V_O filled by two H in low-density amorphous InGaZnO4 (mass density 5.24 g/cm³) was studied in HSE06 (relaxed in HSE06) (remark: a learned potential made the glass; not checked against measurements), where its standard deviation over sites of the reaction energy per H of filling the vacancy from H2 gas (charge 0 when empty and 0 when filled, Fermi level at the conduction band minimum) equals 0.20 eV and its standard deviation over sites of the reaction energy per H of filling the vacancy from H2 gas (charge +2 when empty and 0 when filled, Fermi level at the conduction band minimum) equals 0.27 eV.